We ran HSE06-D3(BJ)//r2SCAN+rVV10 on the reaction O-H* + O-Mg(C5H5)* → (O)2Mg* + CpH (later ligand exchange; following O-H* + MgCp2 → O-Mg(C5H5)* + CpH; the grafted Mg is bonded to one O and one OH of the surface) on amorphous SiO2 with 4.1 OH per nm² (1.45 nm² cell) (remark: r2SCAN+rVV10 missed its lab check on barriers; one patch of a glass that a learned potential made) and found that its activation barrier is 0.69 eV, its Ea,rev (from adsorbed products) is 0.46 eV and its max(Ej − Ei) over all states i and later states j of the reaction path, including the desorbed state is 1.58 eV.

We ran HSE06-D3(BJ)//r2SCAN+rVV10 with a ωB97M-V cluster correction on the etch step (*Si)GeH(OH)2 + HF(g) + H2O(g) → *SiH + GeHF(OH)2(g) + H2O(g) (HF breaking the last Ge-Si back bond, with H2O as the proton's relay) on Si(111), with one H on each top Si atom (1.15 nm² cell) (remark: r2SCAN+rVV10 missed its lab check on barriers) and found that its activation energy from the adsorbed state is 2.02 eV, its transition-state energy relative to the separated reactants is 1.01 eV, its Ea,rev (from adsorbed products) is 1.92 eV and its max(E_later − E_earlier) over all pairs of states on the reaction pathway, desorption included is 2.04 eV.